crystal & space group & system & method & remark & result \\
\hline
hexagonal BaNi$_{2}$Ge (barium nickel germanide) & P6$_{3}$/mmc, No. 194 & $\mathrm{As_{Ge}}$ defect, 1/8 substitution & r2SCAN+SOC & doubtful: it includes the strain energy of another functional's geometry & substitution energy -0.48 eV \\
monoclinic TaSnS$_{4}$ (tantalum tin sulfide) & P2$_{1}$/m, No. 11 & nanosheet, 1L & r2SCAN+rVV10 & - & energy of formation -0.84 eV/atom \\
monoclinic BaInGa$_{2}$Ge (barium indium gallium germanide) & C2, No. 5 & (100)-oriented surface, 7.2 Å thin film & HISS+SOC & doubtful: it includes the strain energy of another functional's geometry & surface energy 0.50 J/m2 \\
tetragonal Rh-Pd-Ga compound RhPdGa(110) & I4mm, No. 107 & 12.3 Å thin film & MVS & - & work function 4.90 eV \\